Task: estimate the hybrid DFT (HSE06) result for Tc substituting for Zn in wurtzite ZnO (charge +2, spin 1/2, about Cs symmetry, nucleus: Zn with 4 O at 1.92 to 2.10 Å, 3.04 Å from the atom with the most spin, mean of 2 alike) (remark: the ground state is unsure; the isotropic part lacks core polarization).
Answer: ⁶⁷Zn HFC tensor eigenvalue of least magnitude 3.51 MHz, intermediate-magnitude principal value of the ⁶⁷Zn hyperfine tensor 3.57 MHz and zinc-67 hyperfine interaction along the principal axis of strongest coupling 4.28 MHz

Task: estimate the hybrid DFT (HSE06) result for a substitutional lithium impurity at the zinc site neighboring a substitutional tungsten impurity at the indium site (Li_Zn–W_In) in InGaZnO₄ (indium gallium zinc oxide) in No. 10 (Ga and Zn ordered in rows, charge +1, spin 1/2, on the In site with 6 O at a mean 2.19 Å, about C1 symmetry, nucleus: Zn with 4 O at 1.94 to 2.06 Å, 3.51 Å from the atom with the most spin) (remark: sensitive to the k-mesh; the isotropic part lacks core polarization).
Answer: ⁶⁷Zn HFC tensor eigenvalue of least magnitude 4.04 MHz, intermediate-magnitude principal value of the ⁶⁷Zn hyperfine tensor 4.12 MHz and zinc-67 hyperfine interaction along the principal axis of strongest coupling 4.93 MHz